Simulation summary

With DFT-r2SCAN, we obtain for AlCuPd2 (space group I4/mmm) a formation enthalpy of -0.64 eV atom⁻¹.
As measured, NbS2 (phase not stated) has a formation enthalpy of -356 kJ/mol (298.15 K). With r²SCAN+rVV10, we obtain for 2H-NbS2 (space group P63/mmc) (no spin) a formation enthalpy of -1.21 eV atom⁻¹.
With DFT-r2SCAN, we obtain for Sc4As2O (space group I4/mmm) a formation enthalpy of -1.73 eV atom⁻¹.
Calculations on HfCuKTe2S (space group Cmcm) with r²SCAN+rVV10 yield a formation enthalpy of -1.07 eV atom⁻¹.
With DFT-r2SCAN, we obtain for Al2Nb3Sc2Si2 (space group Pnma) a formation enthalpy of -0.58 eV atom⁻¹.
Calculations on Ti24Au9N16 (space group Cm) with DFT-r2SCAN yield a formation enthalpy of -1.44 eV atom⁻¹.
Calculations on In2SeS2 (space group R-3m) with r²SCAN+rVV10 yield a formation enthalpy of -0.71 eV atom⁻¹.
Calculations on PaAlBr8 (space group Pm) with DFT-r2SCAN yield a formation enthalpy of -1.45 eV atom⁻¹.
Calculations on Al3O6B (space group Pm) with DFT-r2SCAN yield a formation enthalpy of -3.09 eV atom⁻¹.
Calculations on half-Heusler SnPtMg with DFT-r2SCAN yield a formation enthalpy of -0.73 eV atom⁻¹.
With r²SCAN+rVV10, we obtain for AlHg2NaO4 (space group P-421c) a formation enthalpy of -1.56 eV atom⁻¹.
With DFT-r2SCAN, we obtain for RuLa2 (space group Pnma) a formation enthalpy of -0.32 eV atom⁻¹.
Calculations on Hf2MgLi2N4 (space group P3m1) with DFT-r2SCAN yield a formation enthalpy of -1.43 eV atom⁻¹.
Calculations on 6H-SrMnO3 (space group P63/mmc) with DFT-HSE06 yield a formation enthalpy of -2.30 eV atom⁻¹.
With DFT-PBEsol, we obtain for TiTaW2C4 (space group R-3m) a formation enthalpy of -0.45 eV atom⁻¹.
Calculations on Sc2Sr3O6 (space group I4/mmm) with DFT-r2SCAN yield a formation enthalpy of -3.37 eV atom⁻¹.
With DFT-PBEsol, we obtain for Cd3Y4F18 (space group I-43m) a formation enthalpy of -3.38 eV atom⁻¹.
With DFT-r2SCAN, we obtain for SrY11Zn2S10 (space group C2/m) a formation enthalpy of -1.97 eV atom⁻¹.
Calculations on W2MgN4 (space group Pnnm) with DFT-r2SCAN yield a formation enthalpy of -0.59 eV atom⁻¹.
With DFT-r2SCAN, we obtain for PtRh3CsGe3 (space group Cmme) a formation enthalpy of -0.47 eV atom⁻¹.
With r²SCAN+rVV10, we obtain for Mg2Sb3I (space group C2/c) a formation enthalpy of -0.45 eV atom⁻¹.
Calculations on Hf2ULi6N6 (space group P-31m) with DFT-r2SCAN yield a formation enthalpy of -1.25 eV atom⁻¹.
With DFT-r2SCAN, we obtain for V6FeCoN8 (space group P3m1) a formation enthalpy of -0.99 eV atom⁻¹.
With DFT-r2SCAN, we obtain for NdPrF6 (space group Pmc21) a formation enthalpy of -4.44 eV atom⁻¹.